First-principles data

Compound; Space group; Case; Method; Result; measured
C12H30I4N2; C2/m, monoclinic; at 3 GPa; DFT (r2SCAN); electron effective mass m* 1.69 m_e; -
MnGeN2; P63/mmc, hexagonal; -; hybrid DFT (HSE06); "transverse elastic wave velocity in the polycrystal 4.832 km s⁻¹; Θ_D (elastic) 723.1 K"; -
In2AlGaTe4; Cm; -; DFT (PBEsol); average Te-site bond length (2 nearest neighbors) 2.648 Å; -
CBr4 phase II; -; at 4 GPa; DFT-LDA; calculated E_g^dir 2.361 eV; -
rock-salt RbF; Fm-3m; -1% uniaxial strain along [001]; DFT (r2SCAN); calculated bandgap energy 6.4 eV; unstrained RbF (NaCl structure, Fm-3m): band gap 10.3 eV
C6H3Cl3; C2/c, monoclinic; at 4 GPa; HSEsol; electron effective mass m* 2.15 m_e; -
Ca2AgBiS4; P2/m, monoclinic; -; DFT (r2SCAN); "directional harmonic mean hole mass ⟨1/m_h*⟩⁻¹ 0.587 m_e; Hill-averaged shear modulus G_H 30.51 GPa; polycrystalline Young's modulus (Hill) 79.10 GPa; ν_H 0.296; longitudinal sound speed in the polycrystalline material 4.709 km s⁻¹"; -
MgAu2SiSe4; I-42m, tetragonal; -; DFT (r2SCAN); ΔH_f -0.4 eV per atom; -
Cs3NbO8; I-42m, tetragonal; -; DFT (PBEsol); "Hill-averaged shear modulus G_H 11.59 GPa; polycrystalline Young's modulus (Hill) 30.76 GPa; C11 63.73 GPa; C12 22.36 GPa; C13 15.65 GPa"; -
PdCdIn4; P4/mmm, tetragonal; -; DFT (PBEsol); "ρ_calc 7.886 g/cm^3; mean NN distance 2.797 Å; cell parameter a 4.567 Å; lattice parameter c 6.846 Å; average Cd-site bond length (8 nearest neighbors) 2.944 Å"; -
Ge6Si3C; R3m, rhombohedral; -; PET-MAD-S 1.6 (machine-learned potential); ΔH_f 0.3 eV per atom; -
ZnSiS; P3m1; -; rev-vdW-DF2; "ρ_calc 4.168 g/cm^3; mean NN distance 2.511 Å; cell parameter a 3.437 Å; lattice parameter c 4.887 Å; average Zn-site bond length (12 nearest neighbors) 3.028 Å"; -